Simulation summary

GGA-PBEsol gives NiFe3P10S2 (No. 2) a formation energy per atom of -0.54 eV atom⁻¹.